Relaxed structures from a DFT study of O on P's site next to interstitial H in GaP (F-43m)

They can include metastable forms, forms that only their symmetry keeps from distorting, and reference structures, such as a clean host or a free molecule. Many lattices were held, and may come from another functional. Learned potentials proposed many of the starting structures, and made any amorphous part.

A supercell with the defect (32 Ga, 1 H, 1 O and 31 P atoms), relaxed in r2SCAN:
65
Lattice="0 0 10.9039 0 10.9039 0 -10.9039 0 0" pbc="T T T"
Ga -10.901 5.487 0.02
Ga -5.431 5.46 0.048
Ga -2.697 8.178 0.027
Ga -2.714 2.759 0.05
P -9.531 1.391 1.349
P -9.465 6.861 1.285
P -6.783 9.561 1.343
P -1.317 9.576 1.328
P -4.068 1.358 1.384
P -6.821 4.098 1.385
P -4.018 6.812 1.449
P -1.364 4.176 1.455
Ga -10.746 8.285 2.618
Ga -8.122 0.059 2.696
Ga -5.45 2.725 2.724
Ga -0.004 2.734 2.721
Ga -8.206 5.485 2.717
Ga -5.451 8.184 2.72
Ga -2.697 10.877 2.725
Ga -2.708 5.487 2.976
H -0.59 7.339 3.564
P -9.465 9.618 4.043
P -6.8 1.388 4.102
P -1.366 1.363 4.09
P -4.128 4.051 4.143
P -9.643 4.178 4.083
P -6.819 6.816 4.088
P -4.018 9.454 4.092
O -1.9 6.314 4.59
Ga -8.242 2.763 5.437
Ga -0.268 5.501 5.403
Ga -2.708 7.929 5.417
Ga -8.205 8.186 5.419
Ga -10.9 10.883 5.416
Ga -5.43 10.856 5.444
Ga -2.752 2.687 5.478
Ga -5.501 5.43 5.474
P -9.643 6.821 6.726
P -1.363 9.449 6.728
P -4.105 1.325 6.832
P -9.564 1.358 6.801
P -6.86 4.076 6.828
P -6.821 9.519 6.805
P -1.41 4.052 6.852
P -4.128 6.761 6.853
Ga -8.172 0.012 8.149
Ga -8.242 5.467 8.141
Ga -2.713 10.854 8.145
Ga -5.467 2.72 8.184
Ga -0.004 2.722 8.181
Ga -2.752 5.426 8.217
Ga -5.45 8.18 8.179
Ga -0.004 8.183 8.17
P -6.818 1.361 9.543
P -1.375 1.372 9.532
P -9.564 4.103 9.545
P -6.8 6.802 9.516
P -1.366 6.814 9.541
P -4.068 9.52 9.546
P -9.531 9.555 9.513
P -4.105 4.073 9.579
Ga -8.122 8.208 10.845
Ga -10.888 0.033 10.871
Ga -5.417 0.015 10.889
Ga -8.172 2.755 10.892

A supercell with the defect (32 Ga, 1 H, 1 O and 31 P atoms), relaxed in HSE06:
65
Lattice="0 0 10.9039 0 10.9039 0 -10.9039 0 0" pbc="T T T"
Ga -10.902 5.485 0.021
Ga -5.432 5.461 0.048
Ga -2.698 8.177 0.027
Ga -2.714 2.76 0.051
P -9.532 1.391 1.348
P -9.464 6.859 1.284
P -6.785 9.561 1.343
P -1.319 9.576 1.328
P -4.069 1.358 1.383
P -6.822 4.099 1.384
P -1.366 4.178 1.457
P -4.017 6.81 1.451
Ga -10.743 8.285 2.618
Ga -8.123 0.06 2.697
Ga -5.45 2.725 2.723
Ga -0.003 2.734 2.721
Ga -8.204 5.483 2.718
Ga -5.451 8.184 2.72
Ga -2.698 10.877 2.727
Ga -2.705 5.489 2.983
H -0.585 7.338 3.565
P -9.464 9.62 4.045
P -6.8 1.389 4.103
P -1.366 1.363 4.089
P -4.13 4.051 4.143
P -9.644 4.179 4.084
P -6.819 6.816 4.087
P -4.017 9.453 4.094
O -1.897 6.313 4.591
Ga -8.241 2.763 5.437
Ga -0.27 5.503 5.401
Ga -2.705 7.921 5.415
Ga -8.204 8.185 5.421
Ga -10.902 10.883 5.419
Ga -5.431 10.856 5.443
Ga -2.749 2.687 5.477
Ga -5.501 5.43 5.473
P -9.644 6.82 6.725
P -1.366 9.447 6.726
P -4.105 1.326 6.83
P -9.564 1.359 6.801
P -6.86 4.076 6.827
P -6.822 9.52 6.805
P -1.409 4.052 6.851
P -4.129 6.761 6.853
Ga -8.241 5.467 8.14
Ga -2.714 10.853 8.144
Ga -8.172 0.012 8.15
Ga -5.464 2.721 8.183
Ga -0.003 2.723 8.181
Ga -2.749 5.427 8.217
Ga -5.45 8.181 8.179
Ga -0.003 8.183 8.17
P -6.817 1.362 9.542
P -1.377 1.373 9.531
P -9.564 4.103 9.545
P -6.8 6.801 9.514
P -1.366 6.815 9.541
P -4.069 9.521 9.546
P -9.532 9.556 9.512
P -4.105 4.075 9.579
Ga -8.123 8.207 10.844
Ga -10.891 0.033 10.871
Ga -5.419 0.014 10.89
Ga -8.172 2.754 10.892

A supercell with the defect (32 Ga, 1 H, 1 O and 31 P atoms), relaxed in PBEsol:
65
Lattice="0 0 10.9039 0 10.9039 0 -10.9039 0 0" pbc="T T T"
Ga -2.714 2.76 0.048
Ga -10.901 5.486 0.02
Ga -5.433 5.46 0.045
Ga -2.699 8.179 0.027
P -9.532 1.39 1.348
P -9.466 6.861 1.286
P -6.785 9.561 1.342
P -1.315 9.57 1.334
P -4.067 1.357 1.382
P -6.821 4.098 1.384
P -4.021 6.811 1.446
P -1.365 4.176 1.454
Ga -10.749 8.274 2.63
Ga -8.124 0.059 2.695
Ga -5.448 2.725 2.721
Ga -0.004 2.733 2.72
Ga -8.204 5.483 2.717
Ga -5.451 8.185 2.719
Ga -2.699 10.877 2.725
Ga -2.71 5.487 2.972
H -0.59 7.314 3.589
P -9.466 9.617 4.044
P -6.801 1.39 4.1
P -1.365 1.363 4.089
P -4.128 4.051 4.144
P -9.642 4.178 4.082
P -6.819 6.817 4.087
P -4.021 9.458 4.093
O -1.898 6.319 4.585
Ga -8.241 2.764 5.437
Ga -0.264 5.502 5.402
Ga -2.71 7.932 5.417
Ga -8.204 8.187 5.421
Ga -10.901 10.884 5.418
Ga -5.433 10.859 5.444
Ga -2.748 2.687 5.477
Ga -5.501 5.432 5.472
P -9.642 6.822 6.726
P -1.365 9.45 6.728
P -4.104 1.327 6.829
P -9.563 1.358 6.801
P -6.859 4.077 6.827
P -6.821 9.52 6.806
P -1.408 4.052 6.852
P -4.127 6.76 6.853
Ga -8.241 5.467 8.14
Ga -2.714 10.856 8.144
Ga -8.172 0.012 8.151
Ga -5.465 2.722 8.182
Ga -0.001 2.722 8.182
Ga -2.748 5.427 8.216
Ga -5.448 8.183 8.178
Ga -0.004 8.184 8.171
P -6.817 1.362 9.542
P -1.376 1.372 9.532
P -9.563 4.103 9.546
P -6.801 6.804 9.514
P -1.365 6.815 9.541
P -4.067 9.522 9.546
P -9.532 9.556 9.514
P -4.104 4.074 9.577
Ga -8.124 8.209 10.845
Ga -10.892 0.03 10.873
Ga -5.419 0.015 10.889
Ga -8.172 2.753 10.892

A supercell with the defect (32 Ga, 1 H, 1 O and 31 P atoms), relaxed in RPBE:
65
Lattice="0 0 10.9039 0 10.9039 0 -10.9039 0 0" pbc="T T T"
Ga -2.718 2.758 0.042
Ga -5.451 5.45 0.024
Ga -0.012 5.481 0.004
Ga -2.707 8.167 0.039
Ga -0.011 10.883 0.021
P -9.555 1.388 1.349
P -9.447 6.831 1.257
P -6.804 9.569 1.335
P -4.063 1.347 1.379
P -6.819 4.077 1.372
P -1.383 4.186 1.446
P -4.067 6.813 1.423
P -1.307 9.468 1.436
Ga -8.129 0.078 2.691
Ga -5.446 2.715 2.72
Ga -0.021 2.74 2.716
Ga -8.196 5.461 2.705
Ga -10.657 8.188 2.716
Ga -5.481 8.19 2.714
Ga -2.707 10.865 2.737
Ga -2.758 5.504 2.932
H -0.032 7.081 3.823
P -6.811 1.4 4.105
P -1.38 1.371 4.086
P -4.141 4.056 4.134
P -9.641 4.174 4.07
P -6.839 6.82 4.085
P -4.067 9.481 4.09
P -9.447 9.647 4.073
O -1.942 6.415 4.489
Ga -0.244 5.609 5.295
Ga -8.256 2.772 5.434
Ga -2.758 7.972 5.4
Ga -8.196 8.199 5.444
Ga -0.013 10.9 5.423
Ga -2.746 2.713 5.477
Ga -5.514 5.438 5.466
Ga -5.451 10.88 5.453
P -9.641 6.834 6.73
P -1.383 9.458 6.717
P -4.102 1.341 6.829
P -9.575 1.367 6.804
P -6.869 4.08 6.824
P -1.381 4.107 6.797
P -4.141 6.77 6.848
P -6.819 9.533 6.827
Ga -8.255 5.469 8.132
Ga -2.718 10.861 8.145
Ga -8.191 0.019 8.158
Ga -5.474 2.726 8.178
Ga -0.027 2.734 8.17
Ga -2.746 5.427 8.191
Ga -5.446 8.184 8.189
Ga -0.021 8.188 8.164
P -6.827 1.363 9.541
P -9.574 4.1 9.537
P -6.811 6.798 9.503
P -1.38 6.817 9.533
P -9.555 9.555 9.516
P -1.376 1.352 9.551
P -4.102 4.074 9.562
P -4.063 9.525 9.556
Ga -8.129 8.213 10.826
Ga -5.426 0.017 10.886
Ga -8.191 2.746 10.885
